First-principles data

monoclinic ZrO<sub>2</sub>, O<sub>i</sub>, total spin moment of 1 μB in the -1 charge state and 0 μB in the -2 charge state
functional: DD-r2SCAN
remark: one charge is never the lowest (negative U)
trap level E<sub>t</sub> − E<sub>v</sub> (1−/2−): 2.45 eV
trap depth E<sub>c</sub> − E<sub>t</sub> (1−/2−): 3.56 eV

LaCl3(10-10), reaction La* + 3 Cl* + CH3OH(g) → La vacancy + LaCl2(OCH3)(g) + HCl(g) at a top La atom (originally bonded to 8 Cl), 1.96 nm² cell
functional: rev-vdW-DF2//r2SCAN+rVV10
remark: r2SCAN+rVV10 missed its lab check on which materials etch
energy of the overall reaction per atom removed: 4.85 eV